DFT results

compound; symmetry; system; theory; remark; result
TaVO5; P2_1/m, monoclinic; applied [100]–[010] shear of +6.75%; PET-OMAD-S (machine-learned potential); -; "energy relative to the unstrained cell 7.760 meV/atom; shear stress 3.273 GPa"
Ga3AlSb3As; Amm2, orthorhombic; (001) in-plane biaxial strain of +1.2%; LDA; -; "energy relative to the unstrained cell 2.167 meV/atom; mean in-plane stress, positive in tension 1.050 GPa"
Bi5SbSe2Te7; P3m1, trigonal; (0001) in-plane biaxial strain of +0.5%; PET-OMat-S+D3(BJ) (machine-learned potential); -; "energy relative to the unstrained cell 0.262 meV/atom; mean in-plane stress, positive in tension 0.253 GPa"
Mg4STe3; P-4m2, tetragonal; (001) in-plane biaxial strain of -0.75%; GGA-PBEsol; -; "energy relative to the unstrained cell 0.395 meV/atom; mean in-plane stress, positive in tension -0.251 GPa"
portlandite (CaH2O2); -; +1.5% biaxial (0001) strain at constant perpendicular cell length; PET-OMat-S+D3(BJ) (machine-learned potential); -; "energy relative to the unstrained cell 1.981 meV/atom; mean in-plane stress, positive in tension 1.975 GPa"
BaPd2PAs; P4/mmm; +3% biaxial strain in the (001) plane, other dimensions held; MACE-MPA-0 (machine-learned potential); -; "energy relative to the unstrained cell 15.10 meV/atom; mean in-plane stress, positive in tension 3.365 GPa"
PtNiSi2; Pmc2_1, orthorhombic; uniaxial strain ∥ [001]: -3%; PET-OMAD-S (machine-learned potential); -; "energy relative to the unstrained cell 7.084 meV/atom; uniaxial stress, positive in tension -5.918 GPa"
TaSbV2O10; P4, tetragonal; (001) in-plane biaxial strain of +1.6%; GGA-PBEsol; -; "energy relative to the unstrained cell 1.909 meV/atom; mean in-plane stress, positive in tension 1.954 GPa"
Ga4TeSe3; P3m1; +1.6% biaxial strain in the (0001) plane; PBE+D3(BJ); -; "energy relative to the unstrained cell 4.048 meV/atom; mean in-plane stress, positive in tension 1.517 GPa"
rhombohedral BiAlO3; R3c; +2% biaxial strain in the (0001) plane; GGA-PBEsol; -; "energy relative to the unstrained cell 10.71 meV/atom; mean in-plane stress, positive in tension 7.569 GPa"
BaReO3; P6_3mc, hexagonal; (0001) in-plane biaxial strain of -2%; GGA-PBEsol; doubtful; energy relative to the unstrained cell 7.053 meV/atom
2H-SiGe; -; uniaxial ε_[11-20] = +2.4%, ε_⊥ = 0; BLYP; -; "energy relative to the unstrained cell 5.507 meV/atom; uniaxial stress, positive in tension 3.117 GPa"